Q: What does r²SCAN+rVV10 give for TiCs$_{3}$Cl$_{7}$ (P4/mbm)?
A: The in-plane electron effective mass m*$_{ab}$ is 22 m0 and the electron effective mass along the c axis is 5.8 m0.

Task: estimate the r²SCAN+rVV10 result for C$_{4}$H$_{7}$Cl$_{3}$O (P2$_{1}$/c).
Answer: electron effective mass m* along a direction tilted 8° from the reciprocal axis a* 1.1 m0, m$_{e}$* at 8° from c 1.3 m0 and effective electron mass in the b direction 8.4 m0

Q: What does r²SCAN give for Ag$_{3}$InI$_{6}$O$_{18}$ (P$\bar{1}$)?
A: The m$_{e}$* at 7° from c is 0.56 m0, the m$_{e}$* (20° from [110]) is 1.9 m0 and the m$_{e}$* (7° from [1$\bar{1}$0]) is 2.9 m0.

Task: estimate the r²SCAN+rVV10 result for C$_{13}$H$_{15}$Cl$_{4}$NO$_{4}$ (P2$_{1}$).
Answer: effective electron mass in the b direction 4.5 m0

Q: What does r²SCAN+U give for MnOF (Imma)?
A: The electron effective mass along the a axis is 0.31 m0 and the electron effective mass along the c axis is 12 m0.

Task: estimate the r²SCAN+U result for SmMnO3 (Pnma).
Answer: effective electron mass in the b direction 0.55 m0, electron effective mass along the a axis 3.6 m0 and electron effective mass along the c axis 5.6 m0

Task: estimate the r²SCAN+U+rVV10 result for Mn$_{3}$Tl$_{2}$Cl$_{8}$ (C2/m).
Answer: effective electron mass at 29° to the ab-plane normal 4.4 m0, effective electron mass in the b direction 5.6 m0 and m$_{e}$* (9° from [10$\bar{1}$]) 6.3 m0

Q: What does r²SCAN give for Rb$_{4}$As$_{2}$O$_{7}$ (C2)?
A: The m$_{e}$* (8° from [101]) is 0.45 m0, the m$_{e}$* (12° from [10$\bar{1}$]) is 0.51 m0 and the effective electron mass in the b direction is 0.53 m0.

Q: What does r²SCAN+rVV10 give for PuScRb$_{2}$S$_{4}$ (P2/m)?
A: The effective electron mass in the b direction is 5.6 m0 and the electron effective mass along the a axis is 9.4 m0.

Task: estimate the r²SCAN+rVV10 result for CuBiP$_{2}$Se$_{6}$ (R$\bar{3}$).
Answer: in-plane electron effective mass m*$_{ab}$ 0.16 m0 and electron effective mass along the c axis 11 m0

Q: What does r²SCAN give for ordered LiMg$_{0.5}$Cd$_{0.5}$Cl$_{3}$ (R3)?
A: The in-plane electron effective mass m*$_{ab}$ is 0.62 m0 and the electron effective mass along the c axis is 0.56 m0.

Task: estimate the r²SCAN+rVV10 result for ordered RbNaSe$_{0.5}$S$_{0.5}$ (P4mm).
Answer: in-plane electron effective mass m*$_{ab}$ 0.29 m0 and electron effective mass along the c axis 0.28 m0

Task: estimate the r²SCAN+rVV10 result for C$_{14}$H$_{10}$Cl$_{2}$N$_{2}$ (P2$_{1}$/c).
Answer: effective electron mass in the b direction 3.7 m0 and electron effective mass along the a axis 5.8 m0

Q: What does r²SCAN+rVV10 give for Tl$_{2}$BrF$_{3}$ (C2/m)?
A: The m$_{e}$* (13° from [10$\bar{1}$]) is 0.55 m0, the effective electron mass in the b direction is 0.70 m0 and the electron effective mass m* along a direction tilted 28° from the reciprocal axis a* is 0.75 m0.

Q: What does r²SCAN give for CaCd2NpO6 (R3)?
A: The in-plane electron effective mass m*$_{ab}$ is 5.3 m0 and the electron effective mass along the c axis is 42 m0.

Task: estimate the r²SCAN+rVV10 result for InRb$_{4}$I$_{5}$ (I4).
Answer: electron effective mass along the c axis 0.17 m0

Q: What does r²SCAN+rVV10 give for VO$_{12}$S$_{3}$ (P$\bar{1}$)?
A: The m$_{e}$* (10° from [1$\bar{1}$0]) is 13 m0 and the electron effective mass at 20° from the a axis is 41 m0.

Task: estimate the r²SCAN+rVV10 result for PaLiKSe$_{3}$ (Cmcm).
Answer: electron effective mass along the a axis 3.4 m0, electron effective mass along the c axis 11 m0 and effective electron mass in the b direction 14 m0

Q: What does r²SCAN+rVV10 give for KZrCl14 (P1)?
A: The electron effective mass m* along a direction tilted 10° from the reciprocal axis a* is 21 m0 and the effective mass of electrons at an angle of 19° to the crystallographic b axis is 35 m0.

Task: estimate the r²SCAN+rVV10 result for ordered AlSb$_{0.5}$As$_{0.5}$ (I$\bar{4}$2d).
Answer: in-plane electron effective mass m*$_{ab}$ 0.34 m0 and electron effective mass along the c axis 0.40 m0

Task: estimate the r²SCAN+U result for Mn$_{4}$Bi$_{3}$LaO$_{12}$ (Pm).
Answer: effective electron mass in the b direction 0.49 m0, m$_{e}$* (19° from [101]) 3.1 m0 and electron effective mass at 23° from the a axis 4.4 m0

Task: estimate the r²SCAN+rVV10 result for AgBaAsSe$_{3}$ (C2/m).
Answer: effective electron mass in the b direction 0.32 m0, effective electron mass m*$_{e}$ (∥ [101]) 0.60 m0 and m$_{e}$* (13° from [10$\bar{1}$]) 1.2 m0

Q: What does r²SCAN give for RuLa$_{2}$BaO$_{7}$ (P2$_{1}$/c)?
A: The electron effective mass along the c axis is 13 m0, the effective mass of electrons normal to the (100) plane is 24 m0 and the effective electron mass in the b direction is 44 m0.

Q: What does r²SCAN+rVV10 give for YSCl (Pmmn)?
A: The electron effective mass along the a axis is 0.68 m0, the electron effective mass along the c axis is 1.0 m0 and the effective electron mass in the b direction is 1.6 m0.

Q: What does r²SCAN+U+rVV10 give for CoO$_{2}$H$_{2}$ (C2/m)?
A: The electron effective mass at 3° from the a axis is 0.55 m0, the effective electron mass in the b direction is 0.77 m0 and the effective electron mass at 3° to the ab-plane normal is 0.83 m0.

Q: What does r²SCAN give for V$_{2}$MgTe$_{2}$O$_{10}$ (P$\bar{1}$)?
A: The m$_{e}$* (10° from [1$\bar{1}$$\bar{1}$]) is 2.2 m0, the m$_{e}$* (16° from [01$\bar{1}$]) is 6.5 m0 and the electron effective mass at 12° from the a axis is 14 m0.

Task: estimate the r²SCAN+U result for MoAlO$_{3}$ (P2$_{1}$/m).
Answer: effective electron mass in the b direction 0.72 m0, effective electron mass at 35° to the ab-plane normal 0.85 m0 and electron effective mass at 35° from the a axis 1.1 m0

Q: What does r²SCAN+rVV10 give for C$_{5}$H$_{5}$Cl$_{2}$N$_{3}$ (Iba2)?
A: The electron effective mass along the c axis is 1.4 m0 and the electron effective mass along the a axis is 8.4 m0.

Task: estimate the r²SCAN+U result for WLaBa$_{2}$O$_{6}$ (P2$_{1}$/c).
Answer: effective electron mass in the b direction 0.59 m0, electron effective mass at 3° from the a axis 0.64 m0 and effective electron mass at 3° to the ab-plane normal 4.8 m0

Q: What does r²SCAN give for Gd$_{2}$NaF$_{7}$ (R$\bar{3}$m)?
A: The in-plane electron effective mass m*$_{ab}$ is 41 m0.

Q: What does r²SCAN+rVV10 give for SmBr$_{2}$F (R3m)?
A: The in-plane electron effective mass m*$_{ab}$ is 0.67 m0 and the electron effective mass along the c axis is 3.5 m0.

Task: estimate the r²SCAN+U result for VLi$_{5}$O$_{4}$ (P$\bar{1}$).
Answer: effective electron mass at 18° to the ab-plane normal 9.2 m0 and electron effective mass at 17° from the a axis 32 m0